Computed values

- PdP<sub>2</sub> (#15): HSE06 calculated smallest direct gap 1.421 eV